{"formula": "interstitial O near the interface of amorphous HfO2 on amorphous InGaZnO4", "case": "3.8 Å into the amorphous HfO2 from interface 1, bonded to 3 Hf at charge +2, bonded to 1 Ga + 2 Hf + 1 In at charge -2", "xc": "HISS", "remark": "one site in one model; the defect moves or rebonds away from this site; not converged with the cell's size; the same calculation in HSE06 missed its lab check", "Fermi level above the amorphous InGaZnO4 VBM at which charge states +2 and 0 have equal formation energy [eV]": 2.16}
{"formula": "O-site N near the a-Al2O3/a-InGaZnO4 interface", "case": "2.5 Å into the amorphous InGaZnO4 from interface 1", "xc": "TASK", "remark": "one site in one model; a metastable level in HSE06; the glass itself may hold the carrier; the same calculation in HSE06 missed its lab check", "Fermi level above the amorphous InGaZnO4 VBM at which charge states 0 and -1 have equal formation energy [eV]": 0.55}
{"formula": "a Si vacancy with added H near the interface of amorphous SiO2 on amorphous InGaZnO4", "case": "1.8 Å into the amorphous SiO2 from interface 1", "xc": "HISS", "remark": "one site in one model; a metastable level in HSE06; the passivant doesn't stay bonded at the defect; includes a wider rearrangement of the stack; its depth differs with its charge; a broken-symmetry spin state; the same calculation in HSE06 missed its lab check", "Fermi level above the amorphous InGaZnO4 VBM at which charge states +3 and +2 have equal formation energy [eV]": 1.17}